{"formula": "an extra Ir atom in densified amorphous SiO2", "case": "charge 0, mean over cells", "xc": "DFT (r2SCAN)", "remark": "the glass is a bond-switching model", "Bader charge of Ir at the start of migration [e]": -0.10, "net magnetic moment (spin) before the hop [μ_B]": 1, "d_NN(Ir) in the initial state of migration [Å]": 1.93, "strain energy of the amorphous host at the initial state of the hop [eV]": 5.36}
{"formula": "Ir_i in amorphous InGaZnO4", "case": "charge -1, mean over cells' lowest sites", "xc": "DFT (r2SCAN)", "remark": "a learned potential made the glass; charge or spin leaves the guest in some cells", "atoms-in-molecules (AIM) charge on Ir [e]": 0.40, "total spin magnetic moment [μ_B]": 0.7}
{"formula": "Ir(111), with a quarter layer of O in fcc hollows (2×2)", "case": "surface Ir atom (bonded to O and 9 Ir, and to C of the adsorbate; 1.1 Å below the adsorbate-free surface's top heavy atom) beside intact adsorbed Co(CO)3(NO), coverage 0.98 per nm²", "xc": "r2SCAN on r2SCAN+rVV10 geometries", "remark": "partly dissociated, with a bond stretched by over 18%; at best metastable, as a reacted form is lower", "ground-state q_Bader(Ir) [e]": 0.29, "Bader charge of Ir with the core hole (hole charge included) [e]": 0.12}
{"formula": "an extra Ir atom in amorphous La2O3", "case": "charge +2, mean over cells' lowest sites", "xc": "DFT (r2SCAN)", "remark": "a learned potential made the glass", "atoms-in-molecules (AIM) charge on Ir [e]": 0.79, "total spin magnetic moment [μ_B]": 1}
{"formula": "Ir_i in amorphous La2Si2O7", "case": "charge +1, mean over cells' lowest sites", "xc": "DFT (r2SCAN)", "remark": "a learned potential made the glass", "atoms-in-molecules (AIM) charge on Ir [e]": 0.47, "total spin magnetic moment [μ_B]": 0.0}
{"formula": "Ir_i in amorphous Ta2O5", "case": "charge +3, mean over cells", "xc": "DFT (r2SCAN)", "remark": "a learned potential made the glass", "Bader charge of Ir at the start of migration [e]": 1.48, "net magnetic moment (spin) before the hop [μ_B]": 0.0, "d_NN(Ir) in the initial state of migration [Å]": 2.00, "strain energy of the amorphous host at the initial state of the hop [eV]": 4.11}